When Zn substituting for In (Zn_{In}) in bixbyite indium oxide (charge +1, spin 1, on the In site with 6 O at a mean 2.19 Å, about C2 symmetry, nucleus: In with 6 O at 2.14 to 2.21 Å, 2.16 Å from the atom with the most spin, mean of 2 alike) is calculated with hybrid DFT (HSE06) (remark: a lower, rearranged state exists; the isotropic part lacks core polarization), the isotropic ¹¹⁵In hyperfine coupling a is -67.4 MHz and the axial ¹¹⁵In hyperfine coupling b (A∥ = a + 2b) is -1.76 MHz.

We ran DD-PBE0 on HSE06 geometries on Al on Ga's site next to interstitial F in InGaZnO4 [P2/m] (Ga and Zn ordered in rows, charge 0, spin 1/2, about C1 symmetry, nucleus: In with 6 O at 2.14 to 2.25 Å, 4.94 Å from the atom with the most spin) (remark: the isotropic part lacks core polarization) and found that its isotropic ¹¹⁵In hyperfine coupling a is -6.06 MHz and its axial ¹¹⁵In hyperfine coupling b (A∥ = a + 2b) is 0.24 MHz.